When a (100) slab of tetragonal ScNbSi (P4/nmm) (7.7 Å slab) is calculated with optB86b-vdW, the E_vac − EF is 3.86 eV.
When a (010) slab of monoclinic ScCoTiSi2 (C2/m) (3.9 Å slab) is calculated with DFT-PBEsol, the E_vac − EF is 4.23 eV.
We ran DFT-PBEsol on monoclinic Nb5TiC6 (C2/m) and found that its lowest q = 0 optical phonon frequency ν_opt (minus sign if imaginary) is 138.9 cm^-1.
When CuAl2-type Ta2Ni is calculated with r2SCAN+SOC, the electronic density of states near the Fermi level (within about 0.4 eV) is 0.828 states/eV per atom.
We ran PET-MAD-S 1.6 (machine-learned potential) on trigonal Hf2ZrW3N6 (P3) and found that its bulk modulus B0 is 284 GPa.
We ran hybrid DFT (HSE06) on InGa4P5 (I-4m2) and found that its computed direct band gap is 2.230 eV.
We ran DFT-PBEsol on a (100) film of RbO2 (about 10 Å thick, with potassium in place of the outermost rubidium) and found that its E_vac − EF is 4.05 eV.
When a neutral Ni-on-Ru antisite defect in rhombohedral RuNi3Si4 (R3) (calculated in a cell of 32 atoms) is calculated with DFT (r2SCAN), the average outward displacement of the defect's nearest neighbors is -0.043 Å and the largest displacement of a host atom is 0.073 Å.
When the (100) surface of ScRh2Si (I4/mmm) (8.2 Å film) is calculated with optB88-vdW (remark: doubtful: it includes the strain energy of another functional's geometry), the γ_surf is 1.67 J m-2.
When a neutral missing Ti atom in cubic NaAu3TiTe4 (P-43m) (calculated in a cell of 36 atoms) is calculated with TASK (remark: doubtful: the moment doesn't fit the electron count, so bands are partly filled on this k-mesh), the cell spin magnetic moment is 2.445 Bohr magnetons and the highest spin moment of any atom is 0.246 Bohr magnetons.
We ran DFT (r2SCAN) on tetragonal LaPt3B (P4mm) and found that its heat of formation is -0.98 eV per atom.
When tetragonal Pd2CuSn (P4/mmm) is calculated with DFT (r2SCAN), the lattice parameter a is 3.975 Å and the cell length c is 7.801 Å.